RhSi (Pnma), 0.2 at.% excess Rh / r2SCAN + dilute-defect thermodynamics (remark: this method missed its lab check on diffusion in compounds; a lower path may exist) / effective activation energy at 300 °C of diffusion by the Rh vacancy, formation plus migration (along b): 6.60 eV / effective activation energy at 300 °C of diffusion by the Rh antisite-vacancy pair, formation plus migration (along b): 0.83 eV / effective activation energy at 300 °C of diffusion by the Si antisite-vacancy pair, formation plus migration (along b): 12.13 eV / effective activation energy at 300 °C of diffusion by the divacancy, formation plus migration (along b): 4.96 eV